hybrid DFT (HSE06) run on cassiterite (tin dioxide), Ni atom occupying a Sn lattice site (NiSn), spin magnetic moments of 0 and 1 μB in charge states 0 and -1, respectively, metastable in charge state -1 (remark: such values missed their lab check) finished: relaxation energy (charge 0, from the geometry of charge -1) = 0.86 eV, Huang Rhys factor (charge 0, from the geometry of charge -1) = 17, effective phonon energy (charge 0, along the 0/-1 configuration coordinate) = 43 meV, relaxation energy (charge -1, from the geometry of charge 0) = 0.92 eV, Huang Rhys factor (charge -1, from the geometry of charge 0) = 19, effective phonon energy (charge -1, along the 0/-1 configuration coordinate) = 42 meV
ωB97M-V/SMD//B3LYP-D4 run on aqueous-phase HF2⁻ attack cleaving the Hf–N linkage of the Hf(OH)3-NHHf(OH)3 cluster representing an oxidized hafnium nitride surface, 1 M etchant, 3 more waters treated explicitly, bond from the metal to the incoming group forms first (remark: this method missed its lab check; the change with temperature is unreliable; rough, as its top isn't a saddle; the metal has fewer neighbors than in many solids, so may react far more easily than its film; the metal may hold too few waters; ωB97M-V's barriers on metals are below measured ones; forms with a further bridge, which can be much lower, were left out) finished: Gibbs energy barrier at 80 °C (largest rise from the reactants or any minimum reached first) = 65.1 kJ/mol, log10 of the Eyring rate per bond in s⁻¹ (80 °C, 1 mol/L of etchant) = 3.2
r²SCAN+rVV10 run on clean Pt(111), C atom (in C3H9Si; bonded to 3 H and Si; one of 3 alike) of the adsorbed product of the step SiHMe3 → SiMe3* + H*, adsorbed at an areal density of 0.94/nm² (remark: the program warned about the relaxation's electronic state; the product may have lower forms) finished: shortest bond length C-H = 1.09 Å, longest bond length C-H = 1.10 Å, bond length C-Si = 1.87 Å, height above the adsorbate-free surface's top heavy atom = 3.2 Å
r²SCAN ΔSCF on HSE06 geometries run on SiO2 on strain-free, (001)-oriented Si0.75Ge0.25, O atom (bonded to 2 Si at 1.61 to 1.69 Å with an angle of 116°; 3.0 Å from the defect's centre; 0.4 Å into the amorphous SiO2 from the interface) at a Ge dangling bond (backed by two Si and one Ge) (charge -1; 1.0 Å into the Si0.75Ge0.25 from the interface) in a stack (remark: atoms' shifts narrowly missed their lab check; one small model of the interface; the alloy is an ordered stand-in) finished: core-level O 1s binding-energy shift (relative to the same atom without the defect) = -0.59 eV
DFT (r2SCAN) run on amorphous ternary oxide containing gallium and zinc in a mole ratio of 2 to 1, Ga atom (bonded to 4 O; 3.54 Å from the defect) at an O vacancy holding one H (charge +1; as H on metal; the missing O was bonded to 2 Ga and 2 Zn; nearest metals Ga at 2.2 Å, Zn at 2.4 Å, Ga at 2.4 Å, Zn at 2.6 Å and Ga at 3.5 Å) (remark: not checked against measurements; a learned potential made the glass; without the cell's charged background, about 0.2 eV higher per unit of positive charge; with the core hole its sign may differ) finished: initial-state Ga 1s binding-energy shift (relative to its element's mean in the defect-free film) = 0.09 eV, initial-state Ga 1s binding-energy shift (relative to the same atom without the defect) = 0.07 eV
hybrid DFT (HSE06) run on zinc-blende boron phosphide in F-43m, No. 216, Ba atom occupying a B lattice site (BaB) (remark: not checked against measurements) finished: zero phonon line (hole capture at charge -1) = 1.14 eV
DFT (r2SCAN) run on amorphous ternary oxide containing indium and gallium in a mole ratio of 1 to 1, O atom (bonded to 3 Ga; 3.09 Å from the defect) at an O vacancy holding one H (charge +1; as H on metal; the missing O was bonded to 3 Ga; nearest metals Ga at 1.7 Å, Ga at 2.0 Å, Ga at 2.3 Å, Ga at 3.3 Å and In at 3.5 Å) (remark: such values missed their lab check; a learned potential made the glass) finished: quadrupole coupling C_Q of ¹⁷O = 5.03 MHz, field-gradient asymmetry η = 0.67
r²SCAN+rVV10 run on amorphous InGaZnO4 with a surface OH density of 6.9 nm⁻², surface Ga atom (bonded to 4 O, and to N of the adsorbate; 1.0 Å below the adsorbate-free surface's top heavy atom; one of 2 alike) beside intact adsorbed In(NMe2)3, adsorbed at an areal density of 0.86/nm² (remark: one small patch, and a learned potential made the glass; the surface is metastable, as it has a lower form) finished: shortest bond length Ga-O = 1.84 Å, longest bond length Ga-O = 2.02 Å, bond length Ga-N (to the adsorbate) = 2.02 Å
ωB97M-V/SMD//B3LYP-D4 run on aqueous-phase Si–N bond breaking by HF in silicon nitride modeled by the SiF3-N(SiH3)2 cluster, associative pathway, 6 additional explicit waters, etchant concentration 1 mol/L (remark: this method missed its lab check; ωB97M-V's Si-N barriers are far below those from measured etch rates) finished: Gibbs energy barrier at 25 °C (largest rise from the reactants or any minimum reached first) = 31.5 kJ/mol, log10 of the Eyring rate per bond in s⁻¹ (25 °C, 1 mol/L of etchant) = 7.3
HISS run on an N vacancy near the interface of SiO2 on GaN(1-100), 0.5 Å into the GaN from interface 1, at a site bonded to 3 Ga + 1 Si, Fermi level at the VBM of GaN, against N2 molecules (remark: one site in one model; the defect moves or rebonds away from this site; includes a wider rearrangement of the stack; not checked against measurements) finished: formation energy (charge +3) = -3.47 eV
PBEsol (partly with r²SCAN force constants) + T-matrix and Boltzmann transport run on 3C-silicon carbide, Ti atom occupying a C lattice site (TiC), charge state +1, 1 unpaired electron, off-center Ti, resembling a vacancy-interstitial pair, phonon-carrier scattering neglected (remark: the same calculation in r2SCAN missed its lab check on dopants that give free carriers; the defect's scattering is probably a little low; leaves out scattering by the defect's spin or reorientation; may not be converged in the phonon mesh; from a small supercell, whose images affect the defect strongly; sensitive to a small gap between the defect's levels) finished: lattice thermal conductivity at 300 K (1e17 defects/cm³) = 480 W/(m K), lattice thermal conductivity at 300 K (1e18 defects/cm³) = 458 W/(m K), lattice thermal conductivity at 300 K (1e19 defects/cm³) = 343 W/(m K), lattice thermal conductivity at 300 K (1e20 defects/cm³) = 172 W/(m K)
harmonic transition-state theory on r²SCAN+rVV10//rev-vdW-DF2 run on elementary step *OH → *H + *O on the Al/Ru-terminated (110) surface of RuAl (remark: the same calculation in rev-vdW-DF2 missed its lab check on barriers; the slab's lower magnetic state isn't used) finished: log10 of the forward rate constant in s⁻¹ (200 °C) = 4.5, log10 of the forward rate constant in s⁻¹ (300 °C) = 6.0, log10 of the forward rate constant in s⁻¹ (400 °C) = 7.0, log10 of the backward rate constant in s⁻¹ (300 °C, per site at unit coverages) = -1.3
DFT (r2SCAN) run on amorphous Ga-Zn oxide (Ga:Zn = 1:5), Zn atom (bonded to 3 O at 1.87 to 1.89 Å), defect-free, quenched sample 4 (remark: such values missed their lab check; a learned potential made the glass) finished: quadrupole coupling C_Q of ⁶⁷Zn = 58.6 MHz, field-gradient asymmetry η = 0.07
DD-PBE0 on HSE06 geometries run on aluminum nitride (AlN), N monovacancy next to a Zr atom occupying an Al lattice site (VN–ZrAl), charge +1, spin 1/2, about Cs symmetry, nucleus: Al with 3 N at 1.86 to 1.90 Å, 2.91 Å from the atom with the most spin (remark: the isotropic part lacks core polarization) finished: isotropic ²⁷Al hyperfine coupling a = 108 MHz, axial ²⁷Al hyperfine coupling b (A∥ = a + 2b) = 14.3 MHz
HISS run on monoclinic hafnium oxide in P2_1/c, No. 14, Li interstitial next to a Sr atom occupying a Hf lattice site (Li_i–Sr_Hf), spin magnetic moments of 1 and 0 μB in charge states 0 and -1, respectively, metastable in charge state -1 (remark: one charge is never the lowest (negative U)) finished: mass-weighted displacement ΔQ between the charge states (0/-1) = 4.51 amu^½ Å, largest displacement of an atom between the charge states (0/-1) = 0.35 Å
CCSD(T) with measured sublimation enthalpies run on reaction Ni(Me-amd)2(g) + H2(g) → Ni(s) + 4 HCN(g) + 4 CH4(g), Me-amd: N,N'-dimethylacetamidinate finished: reaction enthalpy at 298 K = 1.06 eV
BEEF-vdW on rev-vdW-DF2 geometries run on clean Ag(111), ordered monolayer of the thiol C11H25NS (R-SH → RS* + ½ H2, R = 11-aminoundecyl), Γ = 4.63 molecules nm⁻², 1/cell (remark: this kind of calculation missed its lab check; without the metal adatoms that real thiolates bind; such changes were mostly too negative) finished: change in work function on coating = -0.82 eV
r²SCAN-D4//ωB97X-D3(BJ) run on the gas-phase silylation Co(tmeda)Cl2 + SiH2Cl2 → Co(SiHCl2)(tmeda)Cl + HCl, tmeda: tetramethylethylenediamine (remark: not checked against measurements) finished: reaction enthalpy at 298 K = 104.5 kJ/mol
DFT (LDA) run on Y-doped polar orthorhombic HfO2 (Pca2₁) with Y on 6.25% of cation sites and charge-compensating vacancies on 1.56% of O sites, (001) thin film, in-plane biaxial strain -1%, one Hf30Y2O63 quasirandom supercell, homogeneous ferroelectric switching along the polar/spacer layer-exchange path (remark: not checked against measurements) finished: switching barrier = 60.8 meV per formula unit, energy of the reversed state relative to the start, with the dopants left in place = 21.4 meV per formula unit, spontaneous polarization (half the charge switched along c) = 53.8 μC/cm²
PBEsol on HSE06 geometries run on hafnium silicate (HfSiO4) in I4_1/amd, No. 141, N atom occupying an O lattice site next to a B atom occupying a Si lattice site (NO–BSi), charge +3, spin 1/2, about C1 symmetry, nucleus: O with 1 Si at 1.63 Å and 2 Hf at 2.10 to 2.39 Å, 2.81 Å from the atom with the most spin finished: isotropic ¹⁷O hyperfine coupling a = -6.26 MHz, axial ¹⁷O hyperfine coupling b (A∥ = a + 2b) = -2.75 MHz, quadrupole coupling eQVzz/h of ¹⁷O = -2.69 MHz, net spin on the atom (in its Voronoi cell) = 0.018 electrons
DD-PBE0 on HSE06 geometries run on gallium nitride (GaN), Ga monovacancy next to a S atom occupying a N lattice site (VGa–SN), charge +1, spin 3/2, about C3v symmetry, nucleus: Ga with 3 N at 1.92 to 1.93 Å and 1 S at 2.29 Å, 3.32 Å from the atom with the most spin, mean of 3 alike (remark: the ground state is unsure) finished: quadrupole coupling eQVzz/h of ⁶⁹Ga = 31.5 MHz, net spin on the atom (in its Voronoi cell) = 0.008 electrons
hybrid DFT (HSE06) run on monoclinic gallium oxide, O self-interstitial next to a Ti atom occupying a Ga lattice site (O_i–Ti_Ga), charge 0, spin 1/2, on the Ga site with 6 O at a mean 2.00 Å, about C1 symmetry, nucleus: O with 2 Ga at 1.88 to 1.94 Å, 1 Ti at 1.95 Å and 1 O at 1.97 Å, 1.97 Å from the atom with the most spin (remark: this charge is never the stable one) finished: principal ¹⁷O hyperfine value (smallest in size) = -5.84 MHz, principal ¹⁷O hyperfine value (middle in size) = -7.40 MHz, principal ¹⁷O hyperfine value (largest in size) = -171 MHz, core-polarization part of the isotropic ¹⁷O hyperfine coupling = 47.5 MHz
RPBE run on diffusion of the pair of substitutional P and a vacancy on Si sites along the Σ11 (113)[1-10] symmetric tilt grain boundary in fluorite NiSi2 (remark: not checked against measurements) finished: migration barrier (along [1-10]) = 1.28 eV, migration barrier (along [33-2]) = 1.90 eV, migration barrier in the easiest direction minus the bulk's = 0.00 eV, migration barrier in the easiest direction minus the bulk's, plus the segregation energy = -0.85 eV
PBEsol on rescaled r²SCAN geometries run on Mo2C in Pbcn, interstitial N, most stable site, N taken from N2 gas (remark: not checked against measurements; the lowest interstitial has a host atom off its site, which may take a high barrier to reach; in the undisturbed crystal it would dissolve less, bind to vacancies more strongly and perhaps move faster) finished: solution energy (without zero-point energy) = 0.34 eV, solution energy (with zero-point energy from r2SCAN) = 0.35 eV